indium on the aluminum site near the interface of a-Al2O3 on a-InGaZn4O7, 2.1 Å from interface 1 in a-Al2O3, coordinated by 4 O; DFT-HSE06 (remark: one site in one model; shallow levels aren't counted); equilibrium charge state over the entire bandgap of amorphous InGaZn4O7 0.00 e
silicon on the zinc site near the interface of a-HfO2 on a-InGaZn4O7, 2.3 Å from interface 1 on the amorphous InGaZn4O7 side; TASK (remark: one site in one model; shallow levels aren't counted); equilibrium charge state over the entire bandgap of amorphous InGaZn4O7 2 e